DFT results

interstitial H in amorphous InGaZnO4 (cooled at 270 K/ps), 168-atom sample no. 6; HISS + transition-state theory with r2SCAN prefactors (remark: a learned potential made the glass; the activation energy is too high, to judge by measurements); diffusion activation energy of the defect (charge state +1, 100–400 °C): 1.48 eV; base-10 logarithm of the diffusivity prefactor D0 in cm²/s in the +1 charge state, 100–400 °C: -1.4